Calculated properties

According to DFT (r2SCAN), the (100) surface of YWN2 (space group Pnma) (ending in N over N) has a Δz of surface N (positive away from the slab center) of -0.11 Å. According to DFT (r2SCAN), the (110) surface of Cu2Te2O5Cl2 (space group P-4) (ending in O over Cl) has a Δz of surface O (positive away from the slab center) of -0.05 Å. At the DFT (r2SCAN) level, a (001)-oriented RbLiO surface (space group Pnma, orthorhombic) (Rb-terminated, with O beneath) shows a Δz of surface Rb (positive away from the slab center) of -0.17 Å. At the DFT (r2SCAN) level, a (100)-oriented NP-LaPdSn surface (La-terminated, with Sn beneath) shows a Δz of surface La (positive away from the slab center) of -0.36 Å. At the DFT (r2SCAN) level, a (011)-oriented Ir3B2 surface (space group Imma, orthorhombic) (terminated by half a plane of Ir, with IrB beneath) shows a Δz of surface Ir (positive away from the slab center) of -0.35 Å. According to DFT (r2SCAN), a (011)-oriented sodium triniobate surface (space group Ibam, orthorhombic) (O-terminated, with O beneath) has a Δz of surface O (positive away from the slab center) of 0.18 Å. At the DFT (r2SCAN) level, the (10-10) surface of Ti3SiC2 (space group P63/mmc) (ending in half a plane of TiSi over TiC) shows a Δz of surface Ti (positive away from the slab center) of -0.20 Å and a Δz of surface Si (positive away from the slab center) of -0.19 Å. According to DFT (r2SCAN), a (100)-oriented Ba3In2(PO4)4 surface (space group P21/c, monoclinic) (terminated by O (out of PO), with O, P (out of PO) and O beneath) has a Δz of surface O (positive away from the slab center) of -0.15 Å. At the DFT (r2SCAN) level, a (001)-oriented MnSnSb2O8 surface (space group Cmmm, orthorhombic) (terminated by half a plane of MnO2, with SbO2 beneath) shows a Δz of surface Mn (positive away from the slab center) of 0.03 Å and a Δz of surface O (positive away from the slab center) of 0.05 Å. According to DFT (r2SCAN), a (03-1)-oriented CrV3Se6 surface (space group P-1, triclinic) (CrV3Se6-terminated, with CrV3Se6 beneath) has a Δz of surface Cr (positive away from the slab center) of -0.27 Å. According to DFT (r2SCAN), the (110) surface of beta-V2O(PO4) (space group I41/amd, tetragonal) (terminated by half a plane of OP, with V2O4 beneath) has a Δz of surface P (positive away from the slab center) of -0.05 Å and a Δz of surface O (positive away from the slab center) of -0.17 Å. At the r2SCAN+rVV10 level, a (331)-oriented cesium hexaiodostannate surface (space group Fm-3m, cubic) (CsI3-terminated, with Sn beneath) shows a Δz of surface Cs (positive away from the slab center) of -0.34 Å. At the DFT (r2SCAN) level, the (001) surface of NbNiB2 (space group Pnma) (ending in B over Nb) shows a Δz of surface B (positive away from the slab center) of -0.06 Å. According to DFT (r2SCAN), the (121) surface of NiPt4 (space group I4/m) (ending in NiPt4 over NiPt4) has a Δz of surface Pt (positive away from the slab center) of 0.00 Å and a Δz of surface Ni (positive away from the slab center) of -0.04 Å. At the DFT (r2SCAN) level, a (100)-oriented BaIrGe3 surface (space group I4mm, tetragonal) (BaIrGe3-terminated, with BaIrGe3 beneath) shows a Δz of surface Ba (positive away from the slab center) of 0.13 Å and a Δz of surface Ir (positive away from the slab center) of -0.20 Å. According to DFT (r2SCAN), a (211)-oriented YCrB4 surface (space group Pbam, orthorhombic) (YCrB4-terminated, with YCrB4 beneath) has a Δz of surface Y (positive away from the slab center) of 0.09 Å and a Δz of surface Cr (positive away from the slab center) of -0.07 Å.